Within PBE, the (101) surface of CuAl2-type Ta2Ni in I4/mcm (9.6 Å film) is found to have a vacuum work function of 4.26 eV. The (100) facet of orthorhombic RhCuF8 in Imm2 (9.3 Å film) was studied in PBEsol, where its vacuum work function equals 8.46 eV. The (11-20) surface of LiBiO3 in R-3c (5.5 Å film) was studied in PBEsol (remark: doubtful: it includes the strain energy of another functional's geometry), where its specific surface energy equals 1.10 J/m². orthorhombic cesium strontium bromide (CsSrBr3) in Pnma was studied in HSE06@PBE, where its calculated lowest direct bandgap equals 5.881 eV.